DFT results

We ran r2SCAN+rVV10 on the (01-12) Mo₃NaCs₂O₉F₃ surface (space group No. 146) and found that its surface formation energy is 0.50 J/m^2.

When YHfGe2N5 (space group P21/m) is calculated with DFT-r2SCAN, the formation energy per atom is -0.93 eV per atom.

When CuFeRh2O5 (space group P-6m2) is calculated with r2SCANh, the cell volume per atom is 11.2 Å³ per atom.

When WFeBi2 (space group P-3m1) is calculated with r2SCAN+rVV10 (remark: the magnetic order is undecided), the magnetic moment per atom is 0.59 μB/atom.

When BiRh2IrO6 (space group Cmmm) is calculated with DFT-r2SCAN, the bulk elastic modulus is 216 GPa.

When the (011) Sc₂SbSe surface (space group No. 59) is calculated with DFT-r2SCAN, the surface formation energy is 0.84 J/m^2.

We ran r2SCAN+rVV10 on RuNbSe₄ (space group No. 10) (remark: the magnetic order is undecided) and found that its magnetic moment per atom is 0.00 μB/atom.

When Sb₁₄B₁₉N₁₉Te₁₄S₇ (space group No. 143) is calculated with r2SCAN+rVV10, the formation energy per atom is -0.81 eV per atom.

When LiV2O4 (space group Imma) is calculated with a test of r2SCAN+U's magnetic order (no splitting calculated), the average altermagnetic splitting ⟨ΔE⟩ from HSE06 is 0.000 eV.

We ran DFT-r2SCAN on Fe₃ZrScGe (space group No. 186) and found that its formation energy per atom is -0.39 eV per atom.

When inverse Heusler GaCoFe₂ is calculated with DFT-r2SCAN, the magnetic moment per atom is 1.60 μB/atom. Measurements on GaCoFe2 (L2_1, Fm-3m) find a saturation moment per atom of 1.27 μB.

When BiTlO₄ (space group No. 14) is calculated with r2SCAN, Reuss's bound at 300 K, the r2SCAN Reuss-averaged bulk modulus at 300 K is 109.4 GPa.